| formula | space group | case | functional | remark | vertical absorption energy for exciting an electron from the defect at charge -5 to the conduction band [eV] |
|---|---|---|---|---|---|
| monoclinic hafnium(IV) oxide | P21/c | Rh at the Hf position (Rh_{Hf}), net spin 1 μB at charge -4 and 0 μB at charge -5 | HISS | one charge is never the lowest (negative U); such values missed their lab check | 1.75 |